{"formula": "amorphous InGaZnO4 of low density (4.75 g/cm³)", "case": "O atom (bonded to 1 In, 1 Ga and 1 Zn; 3.48 Å from the defect) at an O vacancy holding one H (charge +1; as H on metal; the missing O was bonded to 1 Ga and 2 Zn; nearest metals Ga at 1.8 Å, Zn at 2.1 Å, Zn at 2.8 Å, In at 3.1 Å and Ga at 3.7 Å)", "xc": "HSE06 on r2SCAN geometries", "remark": "such values missed their lab check; a learned potential made the glass", "C_Q(¹⁷O) [MHz]": 4.78}